First-principles data

## loss of one H atom from adsorbed CH$_{3}$CH(CH$_{3}$)OH to the Mo(110) surface, leaving CH$_{3}$C(CH$_{3}$)OH* and H*, at a CO precoverage of 10.7 per nm², in-plane cell area 1.12 nm²
RPBE//rev-vdW-DF2 results
remark: the barrier may be too high, as the path starts above the reactants' lowest state; the layer rearranges into a higher form than its reference, and a lower one may exist; the barrier may be too low, as DFT didn't follow the whole path
apparent activation energy relative to the gas-phase reactant: 3.03 eV

## reaction Rh(hfac)(CO)2* → Rh(CO)2* + hfac* on Rh(111) precovered with 10.2 Si per nm², 1.57 nm² cell, hfac: hexafluoroacetylacetonate
optB88-vdW//rev-vdW-DF2 results
remark: the same calculation in rev-vdW-DF2 missed its lab check on clean surfaces' barriers
apparent activation energy relative to the gas-phase reactant: -2.87 eV